First-principles data

With r2SCAN+rVV10, we obtain for Nb$_2$WTiO$_8$ (#65) a density of states within about 0.4 eV of the Fermi energy of 0.364 states/eV per atom.
With r2SCAN, we obtain for inverse spinel nickel aluminate (#74) a unit cell dimension a of 5.614 Å, a length of lattice vector b of 5.727 Å and a cell length c of 8.057 Å.
With PBEsol, we obtain for YNi$_4$Ga$_2$Al (#166) a density of states within about 0.2 eV of the Fermi energy of 0.484 states/eV per atom.
With r2SCAN, we obtain for the (11$\bar{2}$0) surface plane of In$_3$Al$_2$N$_2$P$_3$ (#160) (5.7 Å film) an electron affinity of 4.5 eV.
Calculations on the (010) surface plane of Tl$_4$InI$_5$ (#71) (10.3 Å film) with r2SCAN+rVV10 yield an electron affinity of 2.9 eV.
With vdW-DF3-opt2, we obtain for the (001) surface of KLiCu2Br4 (I222) (12.5 Å film) an electron affinity of 3.5 eV.
Calculations on Y$_\text{Ba}$ in BaTiO$_3$ (barium titanate) (#11) (1 in 6) with r2SCAN+D3(BJ)-ATM yield a substitutional energy of 0.2 eV.
With optB88-vdW, we obtain for Ir substituting for Co (site 1 of 3) in Co3Cu2Al2 (R3m) (16.7% Ir) a density of states within about 0.4 eV of the Fermi energy of 0.887 states/eV per atom, a spin polarization P close to the Fermi level of -38.11 %, a total magnetic moment per cell of 6.819 μB and a maximum site-projected spin moment of 1.667 μB.
With rev-vdW-DF2, we obtain for Vac$_\text{Ru}^{0}$ in YRuIrSi$_2$ (#119) (25-atom cell, from the pure elements) (remark: doubtful: it includes the strain energy of another functional's geometry) a ΔE$_f$ of 2.0 eV.
Calculations on P$_\text{N}$ in Ba$_2$IrAgN (#123) (1 in 6) with HSE06 yield a density of states within about 0.4 eV of the Fermi energy of 0.343 states/eV per atom.
With PET-OMat-S (machine-learned potential), we obtain for AgAlTe2 (I-42d) a stiffness matrix element C44 of 21.78 GPa, a ν (Hill average) of 0.330, a longitudinal sound velocity v$_l$ (polycrystalline) of 3.521 km s⁻¹, a polycrystalline shear wave velocity of 1.774 km s⁻¹ and an elastic Debye temperature θ$_D$ of 187.6 K.
Calculations on Vac$_\text{Te}^{0}$ (site 1 of 3) in TaW$_3$S$_5$Te$_3$ (#6) (24-atom cell, from the pure elements) with LDA (remark: doubtful: it includes the strain energy of another functional's geometry) yield a ΔE$_f$ of 2.7 eV.
Calculations on the (100) surface plane of Rh$_3$Sn$_4$ (#12) (18.8 Å film) with PBEsol yield a surface energy γ of 1.7 J m-2.
Calculations on Bi$_\text{Si}$ in BaSi$_2$TeO$_8$ (#12) (1 in 6) with PBEsol+D3(BJ) (remark: doubtful: differences from other cells or methods may come from unequal k-meshes, smearings or other settings) yield a maximum site-projected spin moment of 0.330 μB.
Calculations on GaAl$_2$B$_2$N$_5$ (#44) with PET-MAD-S 1.6 (machine-learned potential) yield a VRH shear modulus G of 168.3 GPa, an E$_{VRH}$ of 413.2 GPa, a ν (Hill average) of 0.228, an empirically estimated Vickers hardness of 25.41 GPa, a longitudinal sound velocity v$_l$ (polycrystalline) of 10.70 km s⁻¹ and a polycrystalline shear wave velocity of 6.353 km s⁻¹.
Calculations on Ag substituting for Mg (10-fold site) in SrMg5Zn2 (Immm) (1 in 15) with PBEsol yield a substitutional energy of -0.2 eV.
With PBEsol, we obtain for the (100) surface plane of In$_2$GaTe$_3$ (#139) (6.4 Å film) a work function of 4.7 eV.
With r2SCAN, we obtain for Ga$_\text{Al}$ in Pt$_5$AlSi (#123) (1 in 4) a unit cell dimension a of 3.910 Å, a cell length c of 6.910 Å, a ⟨d⟩ from the doped site to its 12 NNs of 2.787 Å and a volume change per atom of 0.204 %.
Calculations on the (11-20) surface of Ni3Si4 (R-3m) (9.0 Å film) with r2SCAN+rVV10 yield a work function of 5.0 eV.
Calculations on the (010) surface plane of YSc$_4$Hf (#38) (9.8 Å film) with PBEsol yield a calculated energy gap of 0.0 eV.
With N12, we obtain for Y6Rh5Cu (Cmmm) (remark: doubtful: it includes the strain energy of another functional's geometry) a heat of formation of -0.7 eV atom⁻¹.
With GLLB-SC, we obtain for MgCd$_3$S$_2$Te$_2$ (#8) (remark: doubtful) an orientationally averaged effective hole mass (harmonic average) of 0.352 mₑ.
Calculations on the (100) surface plane of BaZnP (#12) (11.4 Å film) with PBEsol yield an electron affinity of 3.1 eV.
With PBEsol, we obtain for Np$_4$As$_3$P (#229) a heat of formation of -0.4 eV atom⁻¹.